interstitial O in amorphous InGaZnO4 (cooled at 3 K/ps), at a site where it rests at charge 0 as a peroxide ion, with O bonded to Ga at 1.92 Å, In at 2.22 Å, and O bonded to Ga at 1.94 Å, In at 2.14 Å / HSE (remark: a learned potential made the glass; not checked against measurements, and a related check on crystals missed; one site in one model) / (2-/0) defect level above the top of the valence band 1.94 eV
α-cristobalite SiO2(101) with 4.9 single silanols per nm², Si atom (in a molecule with no bond to the surface; bonded to H and 3 N) of intact adsorbed SiH(NMe2)3, coverage 0.61 per nm² / HSE06 ΔSCF on r2SCAN+rVV10 geometries (remark: its lab check passed, but had no case like this) / Si 2p3/2 core-level binding energy (CLBE, from the surface's pre-adsorption vacuum level, aligned to one measured peak) 106.27 eV / Si 2p3/2 binding energy shift relative to the substrate peak -2.42 eV
CH<sub>3</sub>OH adsorbate on Mo(111) / rev-vdW-DF2 / minimum bond length from adsorbed-species oxygen to surface molybdenum 2.26 Å / C–H bond length in the adsorbate 1.10 Å / C–O bond length in the adsorbate 1.45 Å / O–H bond length in the adsorbate 0.99 Å
CO/Rh(111), clean surface, molecular adsorbate, areal density 1.01 nm⁻² / RPBE / min. d(C–Rh), adsorbate C to surface Rh 2.08 Å